First-principles data

the gas-phase reaction Ni(CO)3(py) → Ni(CO)2(py) + CO, py: pyridine
functional: PBE0-D3(BJ)
Ni-C distance to the leaving ligand in the reactant: 1.782 Å
total Wiberg-Mayer bond order to the leaving ligand: 0.70
relaxed force constant of the bond that breaks: 243 N/m
Bader charge on the leaving ligand in the reactant: -0.20 e
electronic dissociation energy to unrelaxed fragments: 176 kJ/mol

gas-phase reaction Ni(C2H4)(CO)3 → Ni(C2H4)(CO)2 + CO
functional: PBE0-D3(BJ)
Ni-C distance to the leaving ligand in the reactant: 1.814 Å
total Wiberg-Mayer bond order to the leaving ligand: 0.61
relaxed force constant of the bond that breaks: 199 N/m
Bader charge on the leaving ligand in the reactant: -0.15 e
electronic dissociation energy to unrelaxed fragments: 141 kJ/mol

gas-phase reaction Ni(C2H4)(CO)3 → Ni(CO)3 + C2H4
functional: PBE0-D3(BJ)
Ni-C distance to the leaving ligand in the reactant: 2.130 Å
total Wiberg-Mayer bond order to the leaving ligand: 0.51
Bader charge on the leaving ligand in the reactant: -0.02 e
electronic dissociation energy to unrelaxed fragments: 133 kJ/mol

the gas-phase reaction NiCl2(C2H4) → NiCl2 + C2H4
functional: PBE0-D3(BJ)
Ni-C distance to the leaving ligand in the reactant: 2.302 Å
total Wiberg-Mayer bond order to the leaving ligand: 0.38
Bader charge on the leaving ligand in the reactant: 0.15 e
electronic dissociation energy to unrelaxed fragments: 80 kJ/mol